We ran r²SCAN on BaCa2ZnSi2O8 [P-3m1, No. 164] and found that its volumetric mass density is 4.420 g/cm3, its ⟨dNN⟩ is 1.824 Å, its cell parameter a is 5.461 Å, its lattice constant c is 6.794 Å and its mean Zn-site bond distance (CN = 6) is 2.065 Å.